Computed values

- zinc-blende gallium arsenide, arsenic–vacancy defect pair (As_Ga–Va_Ga), charge -2, spin 1/2, about Cs symmetry, nucleus: As with 4 As at 2.50 to 2.58 Å, part of the defect, 2.58 Å from the atom with the most spin: DD-PBE0 on HSE06 geometries ⁷⁵As NQCC -55.7 MHz, net unpaired spin inside the atomic Voronoi polyhedron 0.082 electrons